Simulation summary

clean amorphous InGaZnO4 surface, surface O atom (bonded to Ga, Zn and In; 2.0 Å below the surface's top heavy atom) | r²SCAN ΔSCF on r²SCAN+rVV10 geometries (remark: its lab check passed, but had no case like this; one small patch, and a learned potential made the glass) | O 1s core ionization energy (vacuum-level reference, calibrated using one measured peak): 536.06 eV | O 1s CLS relative to the substrate component: 0.02 eV | O 1s BE shift from the substrate line (initial-state part only): -0.07 eV | final-state (screening) contribution to the O 1s binding energy shift from the substrate line: 0.09 eV
bare Co(0001) surface, O atom (in OH; bonded to H, and to 3 Co of the surface) of reacted MeSO3H (split into CH3O2S (on Co) and OH (on Co)), coverage 1.19 per nm² | PBEsol ΔSCF on r²SCAN+rVV10 geometries (remark: its lab check passed, but had no case like this; other products may be lower) | Fermi-referenced O 1s XPS binding energy calibrated to a single measured peak: 531.75 eV
NH2/NH-terminated a-Si3N4 (4.3 NH2 nm⁻², 4.3 NH nm⁻²), O atom (bonded to 2 O) of intact adsorbed O3, coverage 0.86 per nm² | r²SCAN ΔSCF on r²SCAN+rVV10 geometries (remark: its lab check passed, but had no case like this; one small patch, and a learned potential made the glass; the surface is metastable, as it has a lower form; at best metastable, as a reacted form is lower; less sure, as electrons probably drifted into a level that the hole pulls down) | oxygen 1s ionisation energy referred to the adsorbate-free surface's vacuum level after calibration against a single measured line: 537.91 eV
orthorhombic Hf0.5Zr0.5O2 capacitor with TiN(111) electrodes and an excess of 5.6 oxygen atoms per nm², O atom (bonded to 3 Ti at 2.05 to 2.36 Å and 1 Hf at 2.08 Å; 2.1 Å from the defect's centre; 1.3 Å outside the electrode's outer plane that the polarization points towards) at interstitial H (2.5 Å into the orthorhombic Hf0.5Zr0.5O2 from the electrode's outer plane that the polarization points towards) in a stack | PBEsol ΔSCF on r²SCAN geometries (remark: atoms' shifts narrowly missed their lab check; one small model of the interface; the oxide has a head-to-head domain wall; the oxide's binding energies are probably too high) | XPS binding energy of O 1s with respect to the Fermi level, calibrated to a single experimental line: 531.49 eV
(2×2)-O_hcp/Ru(0001) at θ_O = 0.25, O atom (in OH; bonded to H, and to 2 Ru of the surface) of the adsorbed product of the step H2O → OH* + H* (H2O dissociates at a bond to H), coverage 0.99 per nm² | r²SCAN ΔSCF on r²SCAN+rVV10 geometries (remark: the product may have lower forms) | Fermi-referenced O 1s XPS binding energy calibrated to a single measured peak: 530.77 eV
α-cristobalite SiO2(101) with 4.9 single silanols per nm², surface O atom (bonded to H and Si, and to Hf of the adsorbate; donating an H bond to O; level with the adsorbate-free surface's top heavy atom) beside the adsorbed product of the step Ge-O-H* + HfCl4 → Ge-O-HfCl3* + HCl (earlier: GeCl4 binds at O-H and loses Cl as HCl, then H2O replaces the grafted group's Cl with OH, releasing HCl (three times)), coverage 0.61 per nm² | HSE06 ΔSCF on r²SCAN+rVV10 geometries (remark: its lab check passed, but had no case like this; the product may have lower forms) | oxygen 1s ionisation energy referred to the adsorbate-free surface's vacuum level after calibration against a single measured line: 539.57 eV | O 1s CLS relative to the substrate component: 1.62 eV
hydroxylated m-HfO2(-111) with terminal and bridging OH coverages of 2.3 and 2.3 nm⁻², surface O atom (bonded to 2 Hf, and to Ti of the adsorbate; 0.6 Å below the adsorbate-free surface's top heavy atom) beside intact adsorbed TiCl4, coverage 0.76 per nm² | PBEsol ΔSCF on r²SCAN+rVV10 geometries (remark: its lab check passed, but had no case like this; a bond of the surface opens) | oxygen 1s ionisation energy referred to the adsorbate-free surface's vacuum level after calibration against a single measured line: 536.15 eV | O 1s CLS relative to the substrate component: 0.81 eV
bare Rh(111), O atom (in MoO2; bonded to Mo) of the adsorbed product of the step MoO2Cl* → MoO2* + Cl* (earlier: MoO2Cl2 dissociates at its bond to Cl), coverage 1.01 per nm² | RPBE ΔSCF on r²SCAN+rVV10 geometries (remark: its lab check passed, but had no case like this; the product may have lower forms) | Fermi-referenced O 1s XPS binding energy calibrated to a single measured peak: 529.04 eV
bare NiSi(010), in the setting Pnma, whose b is the shortest axis, O atom (in OH; bonded to H, and to Si of the surface; donating an H bond to O) of reacted H2O2 (split into 2 × OH (on Si)), coverage 0.89 per nm² | r²SCAN ΔSCF on r²SCAN+rVV10 geometries (remark: its lab check passed, but had no case like this; the thin slab distorts; the surface is metastable, as it has a lower form; other products may be lower) | Fermi-referenced O 1s XPS binding energy calibrated to a single measured peak: 531.17 eV
hydroxylated α-Al2O3(0001) slab carrying 15.3 bridging OH groups per square nanometer of surface, O atom (in C8H8O2Ru; bonded to C; one of 2 alike) of the adsorbed product of the step Ru(chd)(CO)3 → Ru(chd)(CO)2* + CO (chd = 1,3-cyclohexadiene), coverage 0.73 per nm² | HSE06 ΔSCF on r²SCAN+rVV10 geometries (remark: its lab check passed, but had no case like this; the product may have lower forms) | oxygen 1s ionisation energy referred to the adsorbate-free surface's vacuum level after calibration against a single measured line: 537.42 eV | O 1s CLS relative to the substrate component: 3.26 eV
monoclinic-phase HfO2(001) capacitor with TaN(001) electrodes, O atom (bonded to 4 Hf at 2.16 to 2.30 Å; 4.6 Å into the monoclinic HfO2(001) from the electrode's outer plane) in a stack | r²SCAN ΔSCF (remark: atoms' shifts narrowly missed their lab check; one small model of the interface; the stack has a lower, rebuilt form; the oxide's binding energies are probably too high) | XPS binding energy of O 1s with respect to the Fermi level, calibrated to a single experimental line: 531.61 eV
TiN(001)/amorphous HfO2/TiN(001) with an excess of 5.2 O atoms nm⁻², O atom (bonded to 1 Ti at 1.89 Å and 2 Hf at 2.06 to 2.26 Å; 1.9 Å into the amorphous HfO2 from the electrode's outer plane) in a stack | r²SCAN ΔSCF (remark: atoms' shifts narrowly missed their lab check; one small model of the interface; the stack has a lower, rebuilt form; the oxide's binding energies are probably too high) | XPS binding energy of O 1s with respect to the Fermi level, calibrated to a single experimental line: 530.09 eV